With r²SCAN, we obtain for ordered In0.125Al0.875N (Cm) a largest Pockels coefficient of 2.01 pm/V, a largest n3r of 19.9 pm/V and a largest n3r over the permittivity along the field of 2.10 pm/V.